Computed values

When the band of the bend of OH bonded to Si (2 modes per cell) at the reacting site before the step O-HfCl3* + H2O → O-HfCl2(OH)* + HCl (earlier: HfCl4 binds at O-H and loses Cl as HCl) on hydroxylated (101) face of α-cristobalite SiO$_{2}$ with 4.9 OH nm⁻² present as single silanols (slab model with a cell area of 1.6 nm²) is calculated with DFT (PBEsol) (remark: not checked against measurements; less sure, as it couples to atoms that were held), the infrared intensity (per cell, field normal to the surface) is 72 km/mol.
When the band of the bend of SiH bonded to C and two Si (mixed with the skeletal bend at C bonded to four Si; C-Si stretch of SiH bonded to C and two Cl; the higher in wavenumber of 2 such; one mode per cell) at the reacting site after the step SiH2Cl2(g) → SiHCl2* + H* (at the two atoms of one dimer (bare Si and bare C)) on clean Si(001)-2×1 (2.4 nm² cell) is calculated with DFT (PBEsol) (remark: not checked against measurements; the product may have lower forms; rough, from few k-points), the infrared intensity (per cell, summed over both in-plane directions) is 0.1 km/mol.